When cubic CaSc₃AsSe₃ [Pm3̄m, cubic] is calculated with PBEsol, the total magnetic moment per atom is 0.0 μB per atom. When tetragonal Bi₂OTe₂ [P4/nmm, tetragonal] is calculated with vdW-DF-cx, the total magnetic moment per atom is 0.0 μB per atom. We ran r²SCAN on tetragonal TlBa₅I₄ [I4/m, tetragonal] and found that its total magnetic moment per atom is 0.0 μB per atom. We ran r²SCAN on AgCd2GaS4 [Pmn21] and found that its total magnetic moment per atom is 0.0 μB per atom.